Simulation summary

[PET-OMat-S+D3(BJ) (machine-learned potential)] SnZnTe2, ultrathin sheet, 180°-twisted bilayer with Te in the hollow position: interlayer binding energy of the bilayer = 0.392 J/m²
[optB86b-vdW] InSe, sheet, two layers, turned 180°, Se over a hollow: interlayer binding energy of the bilayer = 0.302 J/m²
[PBEsol+D4] InGaTe2, ultrathin sheet, parallel bilayer, Te-on-Te stacking: interlayer binding energy of the bilayer = 0.209 J/m²
[DFT (PBEsol)] InGaSe2, sheet, two layers, turned 180°, Se over a hollow (remark: doubtful: it includes the strain energy of another functional's geometry): interlayer binding energy of the bilayer = 0.039 J/m²